Simulation summary

1. alpha-cristobalite SiO₂ (101) surface carrying 4.9 × 10¹⁴ single silanols/cm², band of the rock of CH2 bonded to C and O (mixed with the bend of OH bonded to C and Hf; skeletal bend at OH bonded to C and Hf; the 3rd highest in wavenumber of 3 such; one mode per cell) at the reacting site after the step O-HfCl3* + glycol → O-HfCl2(OCH2CH2OH)* + HCl (earlier: HfCl4 binds at O-H and loses Cl as HCl), 1.6 nm² surface cell: r2SCAN+rVV10 (remark: such values missed their lab check in r2SCAN+rVV10; the product may have lower forms) harmonic vibrational wavenumber ν̃ 586 cm^-1, harmonic frequency with H replaced by D 492 cm^-1